Simulation summary

| Formula | Case | Functional | Remark | Result |
|---|---|---|---|---|
| a Si dangling bond (backed by three Si) near the interface of SiO2 on Si(001) (model 3) | 0.8 Å into the Si from interface 2, total charge -1, reaction: Si-H + H in a bond of the channel → bare Si + H2 | HSE06 + transition-state theory with a kT/h prefactor | one path at one site in one model; the bonds that change differ from those named; the reactants have a lower arrangement; this method missed its lab check | log10 of the ZPE-corrected forward rate constant in s⁻¹ at 125 °C 3.4; log10 of the ZPE-corrected forward rate constant in s⁻¹ at 400 °C 7.5 |
| regular O atom near the a-SiO2/a-InGaZnO4 interface | 0.8 Å into the amorphous InGaZnO4 from interface 1, total charge +1, reaction: O-H → H on another O, sought towards the channel's middle | HISS + transition-state theory with a kT/h prefactor | one path at one site in one model; may include a change elsewhere in the stack; not checked against measurements | log10 of the ZPE-corrected forward rate constant in s⁻¹ at 125 °C -2.3; log10 of the ZPE-corrected forward rate constant in s⁻¹ at 400 °C 4.2; log10 of the ZPE-corrected reverse rate constant in s⁻¹ at 125 °C 8.8; log10 of the ZPE-corrected reverse rate constant in s⁻¹ at 400 °C 10.7 |
| a regular O atom near the interface of HfO2/SiO2 on Si(001) | 1.3 Å into the amorphous SiO2 from interface 4, the lower (001) face of Si against SiO2, total charge +1, reaction: H in a bond of the channel → H on the interface's O | HSE06 + transition-state theory with a kT/h prefactor | one path at one site in one model; not checked against measurements | log10 of the ZPE-corrected forward rate constant in s⁻¹ at 125 °C -11.1; log10 of the ZPE-corrected forward rate constant in s⁻¹ at 400 °C -1.0; log10 of the ZPE-corrected reverse rate constant in s⁻¹ at 125 °C -6.6; log10 of the ZPE-corrected reverse rate constant in s⁻¹ at 400 °C 1.6 |
| near-interfacial V_O in an amorphous HfO2/In2O3 bilayer, both layers amorphous | 0.0 Å into the amorphous HfO2 from interface 1, total charge +2, reaction: H in the O vacancy + H on a nearby anion → the vacancy + H2 | r²SCAN + transition-state theory with a kT/h prefactor | one path at one site in one model; an end point may not be fully relaxed; may include a change elsewhere in the stack; the start differs between HSE06 and r2SCAN; not checked against measurements | log10 of the ZPE-corrected forward rate constant in s⁻¹ at 125 °C 4.5; log10 of the ZPE-corrected forward rate constant in s⁻¹ at 400 °C 8.2 |
| an O vacancy near the interface of amorphous HfO2 on amorphous InGaZn4O7 | 0.1 Å into the amorphous InGaZn4O7 from interface 2, total charge +2, reaction: H in the O vacancy + H on a nearby anion → the vacancy + H2 | HSE06 + transition-state theory with a kT/h prefactor | one path at one site in one model; not checked against measurements | log10 of the ZPE-corrected forward rate constant in s⁻¹ at 125 °C 0.7; log10 of the ZPE-corrected forward rate constant in s⁻¹ at 400 °C 5.9 |
| a Si dangling bond (backed by three O) near the interface of SiO2 on the polar faces of 4H-SiC | 4.6 Å into the amorphous SiO2 from interface 1, the Si face, (0001), of 4H-SiC against SiO2, total charge 0, reaction: Si• + HF → Si-F + H | RPBE + transition-state theory with a kT/h prefactor | one path at one site in one model; the released atom ends up bonded, not free; an end point may not be fully relaxed; more than one step, with one saddle converged; the reactants have a lower arrangement; not checked against measurements | log10 of the ZPE-corrected forward rate constant in s⁻¹ at 125 °C 4.2; log10 of the ZPE-corrected forward rate constant in s⁻¹ at 400 °C 8.0 |
| threefold-coordinated Si atom (two Si neighbors, one Ge neighbor, one dangling bond) near the interface of nitrided SiO2 on Si0.75Ge0.25(110) strained to the in-plane lattice constant of Si | 0.9 Å into the Si0.75Ge0.25 from interface 2, total charge 0, reaction: Si• + H2 → Si-H + H | HISS + transition-state theory with a kT/h prefactor | one path at one site in one model; the released atom ends up bonded, not free; the same calculation in HSE06 missed its lab check | log10 of the ZPE-corrected forward rate constant in s⁻¹ at 125 °C -1.3; log10 of the ZPE-corrected forward rate constant in s⁻¹ at 400 °C 4.7; log10 of the ZPE-corrected reverse rate constant in s⁻¹ at 125 °C 3.7; log10 of the ZPE-corrected reverse rate constant in s⁻¹ at 400 °C 7.7 |
| a regular Ga-O bond near the interface of amorphous Al2O3 on amorphous In3GaZn2O8 | 0.4 Å into the amorphous Al2O3 from interface 1, total charge 0, reaction: Ga-O + H2 → Ga-H + H-O | HISS + transition-state theory with a kT/h prefactor | one path at one site in one model; not checked against measurements | log10 of the ZPE-corrected forward rate constant in s⁻¹ at 125 °C -4.9; log10 of the ZPE-corrected forward rate constant in s⁻¹ at 400 °C 2.6; log10 of the ZPE-corrected reverse rate constant in s⁻¹ at 125 °C 10.0; log10 of the ZPE-corrected reverse rate constant in s⁻¹ at 400 °C 11.4 |
| regular network Si-O bond near the interface of a-SiO2 with an a-HfO2 overlayer | 1.3 Å into the amorphous SiO2 from interface 1, total charge 0, reaction: Si-O + H2O → Si-OH + H-O | r²SCAN + transition-state theory with a kT/h prefactor | one path at one site in one model; not checked against measurements | log10 of the ZPE-corrected forward rate constant in s⁻¹ at 125 °C -31.5; log10 of the ZPE-corrected forward rate constant in s⁻¹ at 400 °C -13.2; log10 of the ZPE-corrected reverse rate constant in s⁻¹ at 125 °C 0.9; log10 of the ZPE-corrected reverse rate constant in s⁻¹ at 400 °C 6.0 |
| a Si dangling bond (backed by two Ge and one Si) near the interface of HfO2/SiO2 on Si0.75Ge0.25(001) strained to Si | 0.6 Å into the Si0.75Ge0.25 from interface 4, the lower (001) face of Si0.75Ge0.25 against SiO2, total charge 0, reaction: Si• + HCl → Si-Cl + H | LC-ωPBE + transition-state theory with a kT/h prefactor | one path at one site in one model; a route with other bond changes is lower; the released atom ends up bonded, not free; not checked against measurements | log10 of the ZPE-corrected forward rate constant in s⁻¹ at 125 °C 2.0; log10 of the ZPE-corrected forward rate constant in s⁻¹ at 400 °C 6.7; log10 of the ZPE-corrected reverse rate constant in s⁻¹ at 125 °C -1.5; log10 of the ZPE-corrected reverse rate constant in s⁻¹ at 400 °C 4.6 |
| regular network Zn-O bond near the interface of a-InGaZn4O7 with an a-Al2O3 overlayer | 0.1 Å into the amorphous InGaZn4O7 from interface 2, total charge 0, reaction: Zn-O + H2 → Zn-H + H-O | HSE06 + transition-state theory with a kT/h prefactor | one path at one site in one model; not checked against measurements | log10 of the ZPE-corrected forward rate constant in s⁻¹ at 125 °C 1.9; log10 of the ZPE-corrected forward rate constant in s⁻¹ at 400 °C 6.6; log10 of the ZPE-corrected reverse rate constant in s⁻¹ at 125 °C -0.2; log10 of the ZPE-corrected reverse rate constant in s⁻¹ at 400 °C 5.4 |
| near-interfacial V_O in an amorphous HfO2/Al2O3 bilayer, both layers amorphous | 1.9 Å into the amorphous HfO2 from interface 1, total charge +2, reaction: H in the O vacancy + H on a nearby anion → the vacancy + H2 | r²SCAN + transition-state theory with a kT/h prefactor | one path at one site in one model; the reactants have a lower arrangement; not checked against measurements | log10 of the ZPE-corrected forward rate constant in s⁻¹ at 125 °C 6.9; log10 of the ZPE-corrected forward rate constant in s⁻¹ at 400 °C 9.6 |
| N dangling bond bonded to two Si, close to the interface of Si4O5N2 on (001) Si | 3.7 Å into the amorphous Si4O5N2 from interface 2, total charge 0, reaction: N-H → bare N + H on a nearby anion | HSE06 + transition-state theory with a kT/h prefactor | one path at one site in one model; not checked against measurements | log10 of the ZPE-corrected forward rate constant in s⁻¹ at 125 °C -23.1; log10 of the ZPE-corrected forward rate constant in s⁻¹ at 400 °C -8.2; log10 of the ZPE-corrected reverse rate constant in s⁻¹ at 125 °C 9.5; log10 of the ZPE-corrected reverse rate constant in s⁻¹ at 400 °C 11.1 |
| trivalent Si center back-bonded to two N atoms and one O atom near the Si(001)/Si2N2O interface | 3.4 Å into the amorphous Si2N2O from interface 2, total charge 0, reaction: Si-H → bare Si + H on a nearby anion | HISS + transition-state theory with a kT/h prefactor | one path at one site in one model; a route with other bond changes is lower; not checked against measurements | log10 of the ZPE-corrected forward rate constant in s⁻¹ at 125 °C -28.3; log10 of the ZPE-corrected forward rate constant in s⁻¹ at 400 °C -11.2; log10 of the ZPE-corrected reverse rate constant in s⁻¹ at 125 °C 8.7; log10 of the ZPE-corrected reverse rate constant in s⁻¹ at 400 °C 10.6 |
| near-interfacial V_O in an amorphous HfO2/InGaZnO4 bilayer, both layers amorphous | 6.7 Å into the amorphous InGaZnO4 from interface 2, total charge 0, reaction: the O vacancy + H2 → 2 H on its cations | r²SCAN + transition-state theory with a kT/h prefactor | one path at one site in one model; may include a change elsewhere in the stack; the reactants have a lower arrangement; not checked against measurements | log10 of the ZPE-corrected forward rate constant in s⁻¹ at 125 °C 4.5; log10 of the ZPE-corrected forward rate constant in s⁻¹ at 400 °C 8.1 |
| Si3≡Si• dangling bond near the HfO2/Si(001) interface | 0.7 Å into the Si from interface 2, the lower (001) face of Si against HfO2, total charge 0, reaction: Si• + H2O → Si-OH + H | RPBE + transition-state theory with a kT/h prefactor | one path at one site in one model; the released atom ends up bonded, not free; an end point may not be fully relaxed; more than one step, with one saddle converged; not checked against measurements | log10 of the ZPE-corrected forward rate constant in s⁻¹ at 125 °C 10.6; log10 of the ZPE-corrected forward rate constant in s⁻¹ at 400 °C 11.8 |
| a Ga dangling bond (backed by three N) near the interface of Si3N4 on the polar faces of GaN | 0.6 Å into the GaN from interface 1, the Ga face, (0001), of GaN against Si3N4, total charge 0, reaction: among the atoms of Ga-H + HF, a step that breaks Ga-H, Ga-F, Si-F and N-H and forms Ga-F and H-H | r²SCAN+rVV10 + transition-state theory with a kT/h prefactor | one path at one site in one model; a more direct path may be much lower; not checked against measurements | log10 of the ZPE-corrected forward rate constant in s⁻¹ at 125 °C -5.1; log10 of the ZPE-corrected forward rate constant in s⁻¹ at 400 °C 2.5; log10 of the ZPE-corrected reverse rate constant in s⁻¹ at 125 °C -0.3; log10 of the ZPE-corrected reverse rate constant in s⁻¹ at 400 °C 5.3 |